r2SCAN gives a freestanding 1.79-nm-thick (100)-oriented thin film of tantalum carbide (Fm-3m) (at 300 K, for charge transport in the [001] direction in a slab of 8 atomic planes) (remark: not checked against measurements) a G_ball/W of 21.9 G₀/nm, a ballistic electrical conductance divided by cross-section area of 0.948 ×10¹⁵ S/m², an area-normalized ballistic conductance relative to bulk of 1.01 and a σ/σ_bulk in the constant relaxation time approximation with τ = τ_bulk of 0.844.
r2SCAN predicts that a freestanding 1.99-nm-thick (001)-oriented thin film of HfAl3 (I4/mmm) (D0_22, 9-layer slab with Al termination on both sides, T = 300 K, transport along [010]) (remark: not checked against measurements) has a Sharvin conductance per width GSh/W at a Fermi-level offset of -0.2 eV of 9.99 G₀/nm, a Sharvin conductance per width GSh/W at a Fermi-level offset of -0.1 eV of 9.88 G₀/nm, a Sharvin conductance per width GSh/W at a Fermi-level offset of +0.1 eV of 10.5 G₀/nm and a Sharvin conductance per width GSh/W at a Fermi-level offset of +0.2 eV of 10.8 G₀/nm.